First-principles data

Calculations on La3WO6(BO3) [No. 173] with DFT-r2SCAN yield a root mean square atomic displacement (O, ∥ c, 298 K) of 0.099 Å and an rms thermal displacement of O atoms normal to the c axis at 298 K of 0.105 Å.
Calculations on hole transport in LaPdSbO6 [No. 149] with HSE06 + spin-orbit coupling yield a (S²σ/τ)_max at room temperature of 15 ×10¹⁰ W/(m K² s), a (S²σ/τ)_max at T = 600 K of 24 ×10¹⁰ W/(m K² s) and a (S²σ/τ)_max at T = 900 K of 27 ×10¹⁰ W/(m K² s).